Calculated properties

Q: What does HSE06 give for V_O–H complex near the a-HfO2/a-InGa3Zn2O8 interface (within non-crystalline InGa3Zn2O8, 1.4 Å from interface no. 1) (remark: one site in one model; the passivant doesn't stay bonded at the defect; this method missed its lab check)?
A: The isotropic 69Ga hyperfine parameter at the most spin-polarized atom in charge state +2 is 2315.7 MHz.